Calculated properties

Within HSE06 hybrid DFT, Ni at an interstitial site in w-AlN (charge +1, 1 unpaired electron) is found to have a Ni–Al distance (3rd to 4th nearest Al atoms) of 2.30 Å, a Ni–Al stretching force constant for the 3rd to 4th nearest Al atoms of 6.3 eV/Å², a 4th shortest Ni–N interatomic distance of 2.35 Å, a bond-stretching force constant k between Ni and its 4th closest N atom of -0.3 eV/Å², a 5th to 6th shortest Ni–Al interatomic distance of 2.39 Å and a radial spring constant between nickel and the 5th to 6th closest aluminum atoms of 4.7 eV/Å².

Within HSE06 on r2SCAN geometries, a Zn atom (bonded to 5 O; 3.06 Å from the defect) at an O vacancy (charge 0; the missing O was bonded to 2 Ga and 1 Zn; nearest metals Ga at 1.4 Å, Ga at 1.5 Å, Zn at 2.1 Å, Zn at 3.1 Å and Ga at 3.1 Å) in amorphous Ga-Zn oxide (Ga:Zn = 2:1) (remark: such values missed their lab check; a learned potential made the glass) is found to have a ⁶⁷Zn quadrupolar coupling constant C_Q of -8.4 MHz.

Within DFT (PBEsol), an isolated Co adatom on Al(110) (remark: the same calculation in r2SCAN+rVV10 missed its lab check on metal adatoms; the adatom is metastable, as it's lower once it enters or rearranges the surface) is found to have an adsorption energy relative to the free atom (negative = bound) of -5.821 eV.

A surface Zn atom (bonded to 3 O, and to N of the adsorbate; 1.2 Å below the adsorbate-free surface's top heavy atom) beside intact adsorbed NH3 on ZnO(0001) (wurtzite, hydroxylated, 5.6 bridging OH/nm²) (coverage 0.92 per nm²) was studied in r2SCAN on r2SCAN+rVV10 geometries (remark: the slab has an unscreened polarization field; a bond of the surface opens), where its Bader atomic charge q(Zn) in the electronic ground state equals 1.25 e and its Bader atomic charge q(Zn) in the core-hole final state, hole charge counted equals 1.84 e.

the reaction CHC* → CH* + C* on Si-terminated HfSi(210) (axes b < c < a) was studied in r2SCAN+rVV10//rev-vdW-DF2 (remark: not checked against measurements; the surface itself rearranges), where its reaction energy E_rxn, non-interacting separate adsorbates equals 0.36 eV.

Within B2GP-PLYP-D3(BJ)//ωB97X-D3(BJ), the gas-phase dissociative ionization e⁻ + Zn(dmp)2 → Zn(dmp)⁺ + dmp + 2 e⁻ (dmp: 3-dimethylaminopropyl) (remark: not checked against measurements) is found to have an Eth (thermochemical, 0 K) of 8.91 eV.

Within RPBE on r2SCAN geometries, amorphous TaB2 with one Ta atom replaced by Sn (mean over sites) (remark: not checked against measurements; a learned potential made the glass; only 2 sites gave a value; sites were chosen for an easy hop of the host's atom) is found to have an impurity–vacancy binding energy with a neighboring V_Ta (positive values mean attraction) of 0.68 eV.

An O atom (bonded to 3 Hf at 2.05 to 2.11 Å; 2.5 Å from the defect's centre; 2.1 Å into the amorphous HfO2 from the interface) at an O vacancy with added H (charge -1; 1.6 Å into the amorphous HfO2 from the interface) in a stack of amorphous HfO2 on amorphous SiO2 was studied in r2SCAN ΔSCF on HSE06 geometries (remark: atoms' shifts narrowly missed their lab check; one small model of the interface; includes a wider rearrangement of the stack; atoms move off their sites), where its O 1s BE shift (reference: mean peak position inside the amorphous HfO2, defect absent) equals -0.35 eV.